Simulation summary

## niobium nitride (Nb$_4$N$_3$) [I4/mmm], chlorine trapped by the nitrogen vacancy, lowest-energy N site, Cl coordinated by 6 Nb and 8 N
r2SCAN meta-GGA results
ħω_min of the three Cl normal modes (frozen host): 34 meV
Cl vibrational energy ħω (middle of three modes, frozen host lattice): 42 meV
highest vibrational mode energy ħω of Cl (host atoms fixed): 42 meV